Simulation summary

Formula, Space group, System, Functional, Remark, "Relaxation energy in charge state 0, from the equilibrium geometry of charge state -1 [eV]"
monoclinic HfO₂, No. 14, "Mg at the Hf position, net magnetization 0 μB (q = 0), 1 μB (q = -1)", DD-r2SCAN, one charge is never the lowest (negative U); from an extrapolated curve; such values missed their lab check, 2.82